At the r²SCAN+U level, CoVCl6 (R3, no. 146) shows an enthalpy of formation of -1.15 eV atom⁻¹.
According to r2SCAN, Rh2GaBi (P63/mmc) has a volume of 17.4 Å^3/atom.